We ran r2SCAN on the (010) surface of Ga4AlP4Sb in Cm (3.9 Å film) and found that its surface energy per unit area is 0.63 J m-2.
When MnAl12 in Im-3 is calculated with LDA, the D(E) averaged from about 0.4 eV below to about 0.4 eV above E_F is 0.314 states/eV per atom.
When KAu2PSe4 in I222 is calculated with PBE0, the threshold energy for strong absorption (10 per micrometer) is 3.649 eV, the reflectance (589 nm) is 18.54 %, the n(589 nm) is 2.513, the extinction coefficient at 589 nm is 0.000, the n(193 nm) is 1.830 and the extinction coefficient at 193 nm is 1.639.
When a Ge_As center in AsOF in P2_1/c (1 of 8 replaced) is calculated with r2SCAN+D3(BJ), the substitutional energy is 0.59 eV.
When a sheet of HfZrTi2Se8 in C2/m (2 layers) is calculated with rev-vdW-DF2, the theoretical band gap is 0.00 eV.
We ran r2SCAN+rVV10 on a sheet of PbAt2 in R-3m (3 layers) and found that its mean distance to the closest neighbouring atom is 3.317 Å, its thickness between the outermost atoms is 18.55 Å and its average interlayer spacing is 7.300 Å.
When Cr2MoVN4 in P-6m2 is calculated with MACE-MPA-0 (machine-learned potential), the lowest zone-center optical phonon frequency (negative if imaginary) is 122.3 cm⁻¹.
When Si substituting for Al in NaMg2AlS4 in I-42m (1 in 8) is calculated with HSE06, the a-axis lattice constant is 5.961 Å, the unit cell dimension c is 10.28 Å, the mean dopant-site bond length (CN = 4) is 2.286 Å and the per-atom volume change ΔV/V_0 is 0.311 %.
We ran MACE-MPA-0 (machine-learned potential) on La3AlGa4SnO14 in P3 and found that its bulk modulus K is 122 GPa.
We ran HISS on a (001)-oriented surface of BaPdIn in C2/m (22.8 Å thick film) and found that its D(E) averaged from about 0.2 eV below to about 0.2 eV above E_F is 0.535 states/eV per atom.
When Ag substituting for In in MgPd3In3 in R-3m (1 in 12) is calculated with TM (remark: doubtful: it includes the strain energy of another functional's geometry), the substitutional energy is 0.54 eV.
When a (001) thin film of Ba2LaO3 (≈12-Å-thick layer with the outermost Ba substituted by Sr, indices in the ordered crystal's lattice basis) is calculated with PBEsol, the workfunction is 2.72 eV.